First-principles data

* bare buckled-dimer Si(100)-p(2×2) surface, band of the antisymmetric deformation of CH3 bonded to Si (6 modes per cell) at the reacting site after the step SiMe3Cl → SiMe3* + Cl*, 1.2 nm² cell: PBEsol (remark: not checked against measurements; the product may have lower forms) IR intensity per cell with the field normal to the surface 4.5 km/mol
* Ru diffusion along the Mo(110)/Ti-terminated TiN(111) coincidence interface, matched at 14:13 surface cells, rotated by 0.8°, TiN strained by 0.2% and -2.7%: PBEsol (remark: the same calculation in r2SCAN missed its lab check; an idealized interface) migration energy of the substitutional ruthenium–molybdenum vacancy complex along [-111] 1.30 eV, migration energy of the substitutional ruthenium–molybdenum vacancy complex along [1-12] 1.30 eV
* amorphous ternary oxide containing indium and gallium in a mole ratio of 1 to 2, O atom (bonded to 3 In and 1 Ga; 2.27 Å from the defect) at an O vacancy holding one H (charge -1; as H on metal; the missing O was bonded to 3 In and 1 Ga; nearest metals Ga at 1.8 Å, In at 2.2 Å, In at 2.4 Å, In at 2.7 Å and Ga at 2.8 Å): LAK on r2SCAN geometries (remark: such values missed their lab check; a learned potential made the glass; metals trap two of the electrons, and in HSE06 such forms are almost never as stable as charge +1; includes a lasting rearrangement of the glass) ¹⁷O quadrupolar coupling constant C_Q 2.57 MHz
* SiO2 film on the Si(001) substrate, O atom (bonded to 2 Si at 1.60 to 1.66 Å with an angle of 136°; 3.3 Å from the defect's centre; 0.6 Å into the Si from the interface) at a Si dangling bond (backed by three Si, a model of the Pb1 centre) with P in place of the Si (charge 0; 0.6 Å into the Si from the interface) in a stack: HSE06 (remark: one small model of the interface) O IAO charge (ground state) -0.90 e
* α-quartz SiO2 (P3221), Ga on Si's site next to Zr on Si's site, net spin 2 μB at charge +1 and 1 μB at charge 0, in a metastable form at charge +1: HISS (remark: the same atoms are lower as another defect; such values missed their lab check) effective phonon frequency ħΩ for charge state +1 in the +1/0 configuration coordinate diagram 26 meV, Franck–Condon shift d_FC in charge state 0, from the geometry of charge state +1 1.57 eV, electron–phonon coupling strength (Huang–Rhys factor) in charge state 0, from the geometry of charge state +1 41, effective phonon frequency ħΩ for charge state 0 in the +1/0 configuration coordinate diagram 32 meV, free-to-bound emission linewidth at 0 K (electron capture in charge state +1) 0.63 eV
* amorphous ternary oxide containing gallium and zinc in a mole ratio of 1 to 1, Ga atom (bonded to 3 O; to 4 O without the defect; 1.54 Å from the defect) at an O vacancy with one H 3.9 Å away (charge -1; as H on metal; the missing O was bonded to 3 Ga; the metals nearest to the vacant site are Ga at 1.3 Å, Ga at 1.5 Å, Zn at 1.8 Å, Zn at 3.2 Å and Zn at 3.3 Å): HSE06 on r2SCAN geometries (remark: such values missed their lab check; a learned potential made the glass; metals trap two of the electrons) ⁷¹Ga quadrupolar coupling constant C_Q 10.8 MHz
* non-crystalline In–Ga–Zn oxide with [In]:[Ga]:[Zn] = 3:2:1, random O atom, defect-free: LAK with a full core hole on r2SCAN geometries (remark: such values missed their lab check; a learned potential made the glass) site-averaged O K-edge XANES centroid for O coordinated by 2 In + 1 Ga + 1 Zn (4 sites, range 528–548 eV, broadening 1 eV, aligned to the experimental ZnO peak) 538.46 eV, site-averaged O K-edge NEXAFS centroid for the 3 atoms with a first coordination shell of 2 In and 1 Zn (528–548 eV window, 1 eV broadening, calibrated to the experimental peak position of ZnO) 538.27 eV, site-averaged O K-edge NEXAFS centroid for the 7 atoms with a first coordination shell of 3 In and 1 Ga (528–548 eV window, 1 eV broadening, calibrated to the experimental peak position of ZnO) 538.55 eV, site-averaged O K-edge NEXAFS centroid for the 5 atoms with a first coordination shell of 3 In and 1 Zn (528–548 eV window, 1 eV broadening, calibrated to the experimental peak position of ZnO) 538.22 eV, centroid of the O K-edge X-ray absorption spectrum between 528 and 548 eV, broadened by 1 eV, aligned to the experimental peak of ZnO and averaged over the 5 sites where O is coordinated by 4 In 538.44 eV, site-averaged O K-edge NEXAFS centroid for the 3 atoms with a first coordination shell of 1 In and 2 Ga (528–548 eV window, 1 eV broadening, calibrated to the experimental peak position of ZnO) 538.93 eV
* bare beta-Si3N4 (0001), band of the umbrella of CH3 bonded to N (mixed with the antisymmetric deformation of CH3 bonded to N; one mode per cell) at the reacting site after the step SiMe3(NMe2) → SiMe3* + NMe2*, 1.5 nm² cell: r2SCAN+rVV10 (remark: not checked against measurements; the product may have lower forms) IR intensity per cell with the field normal to the surface 3.5 km/mol
* clean (111)B surface of GaAs with 2×2 reconstruction, reaction Zn(C2H5)2(g) → ZnC2H5* + C2H5* (dissociative adsorption) at two atoms of one trimer (bare As and bare As), 1.66 nm² cell: transition-state theory on RPBE//r2SCAN+rVV10 (remark: r2SCAN+rVV10 missed its lab check on barriers) log10 r (r in s⁻¹ per free site), from the gas phase at 1 Torr and 400 °C -11.8, log10 r (r in s⁻¹ per free site), from the gas phase at 1 Torr and 550 °C -9.6, log10 r (r in s⁻¹ per free site), from the gas phase at 1 Torr and 700 °C -8.0
* the product complex of the gas-phase ligand exchange Rh(Me-amd)(CO)2 + Zn(C2H5)2 → Rh(C2H5)(CO)2 + Zn(Me-amd)(C2H5), singlet; Me-amd: N,N'-dimethylacetamidinate: ωB97X-D3(BJ) Zn-N bond distance (bond that forms during the reaction) 1.96 Å, Mayer bond order of the Zn–N bond formed in the reaction 0.69
* SnSSe/ZrSe2 heterobilayer (SnSSe on top, ordered Se-Sn-S from the bottom) under interlayer sliding from AbC AbC to AbC BcA stacking, sites lettered from the bottom, anions in capitals, strained to a common lattice: HSE06-D3(BJ) on r2SCAN+rVV10 geometries (remark: not checked against measurements) change in the electrostatic potential jump, upper minus lower vacuum -60.9 mV, switchable 2D polarization (half the absolute change in out-of-plane dipole moment per unit area) 0.270 pC/m
* amorphous ternary oxide containing gallium and zinc in a mole ratio of 5 to 1, H atom (no metal; nearest O at 2.08 and 2.44 Å) with the most spin in its sphere at interstitial H (charge 0; as unbonded H; nearest metals Zn at 2.4 Å, Ga at 2.6 Å, Ga at 2.7 Å, Ga at 2.7 Å and Ga at 2.8 Å): HSE06 on r2SCAN geometries (remark: a learned potential made the glass; this form is never the stable one in HSE06) ¹H isotropic hyperfine coupling constant 1264 MHz, weakest principal hyperfine coupling to the hydrogen-1 nucleus 1259 MHz, second-strongest principal hyperfine coupling to the hydrogen-1 nucleus 1265 MHz, largest-magnitude eigenvalue of the ¹H hyperfine matrix 1267 MHz
* cubic Y2O3 (Ia-3), interstitial H next to interstitial H, charge -1, spin 1/2, about C3 symmetry, nucleus: Y with 6 O at 2.29 Å and 1 H at 2.49 Å, 2.49 Å from the atom with the most spin: r2SCAN on HSE06 geometries (remark: this charge is never the stable one; the isotropic part lacks core polarization) ⁸⁹Y isotropic hyperfine coupling constant 7.10 MHz, axial component b of the ⁸⁹Y hyperfine tensor (where A∥ = a + 2b) -0.45 MHz
* atomic H on NbSi2(10-12), Si termination, precovered by 13.7 Si per nm², 1.53 nm² cell: RPBE//rev-vdW-DF2 (remark: the same calculation in rev-vdW-DF2 missed its lab check on clean surfaces; the layer has a lower arrangement that the search missed) formation energy with H2(g) as the reference state -0.35 eV, shift in adsorption energy vs. the clean surface (positive if weaker) -0.03 eV
* bare (0001)-oriented cobalt surface, C atom (in C6H18N3Ti; bonded to 3 H and N; one of 6 alike) of the adsorbed product of the step Ti(NMe2)4 → Ti(NMe2)3* + NMe2*, coverage 1.19 per nm²: r2SCAN ΔSCF on r2SCAN+rVV10 geometries (remark: not checked against measurements; the product may have lower forms; the hole is probably overscreened in this small cell; a charge-transfer final state, so the main line may lie higher) core-level C 1s binding-energy shift (relative to C bonded to 3 H and N in gaseous Ti(NMe2)4, a mean over 8 such atoms, after adding the adsorbate-free surface's work function) 0.25 eV, final-state (screening) part of the C 1s shift (relative to C bonded to 3 H and N in gaseous Ti(NMe2)4, a mean over 8 such atoms, after adding the adsorbate-free surface's work function) -1.43 eV
* antipolar orthorhombic (Pbca) HfO2 with Nd on 6.25% of the cation sites and compensating vacancies on 1.56% of the O sites, clamped to the polar phase's (111) plane at +2% biaxial strain, in its own lowest orientation, one quasi-random Hf30Nd2O63 cell: r2SCAN+rVV10 cell volume divided by the number of cation sites 34.25 Å³, average biaxial film stress σ_f (compressive negative) 6.2 GPa